{"formula": "Hg4ZnSe2Te3", "sg": "R3m, no. 160", "case": "ε_biax = -3% in the (11-20) plane", "xc": "r²SCAN", "lowest optical phonon at the zone centre (negative if imaginary) [cm⁻¹]": 13.05}
{"formula": "Pt2CuAl", "sg": "I4/mmm, no. 139", "xc": "r2SCAN+rVV10", "formation energy [eV per atom]": -0.75}
{"formula": "AgIn2", "sg": "Fm-3m, no. 225", "xc": "r²SCAN", "density of states within about 0.2 eV of the Fermi level [states/eV per atom]": 0.349, "mean Fermi velocity [10⁵ m/s]": 13.03, "shear modulus (Hill average) [GPa]": 17.02, "Young's modulus (Hill average) [GPa]": 46.29, "elastic constant C11 [GPa]": 71.81, "elastic constant C12 [GPa]": 46.70}
{"formula": "Zn7S3SeTe3", "sg": "R3m, no. 160", "xc": "GGA-PBEsol", "remark": "doubtful: the gap is so narrow that the bands may be inverted", "electron effective mass [electron masses]": 0.10}
{"formula": "La2NiPdMn2Ge4", "sg": "C222, no. 21", "xc": "GGA-PBEsol", "volume [Å³ per atom]": 18.1}
{"formula": "Ti3S3Se2Te", "sg": "R3, no. 146", "case": "cell parameters taken from Hf3S3Se2Te", "xc": "r2SCAN+D3(BJ)", "calculated smallest direct gap [eV]": 0.322}
{"formula": "Se5S3", "sg": "P1, no. 1", "xc": "HSE06+D3", "lowest optical phonon at the zone centre (negative if imaginary) [cm⁻¹]": 24.20}
{"formula": "Hf2ZrTaTi8", "sg": "C2/m, no. 12", "xc": "r2SCAN+SOC", "density of states within about 0.4 eV of the Fermi level [states/eV per atom]": 1.060}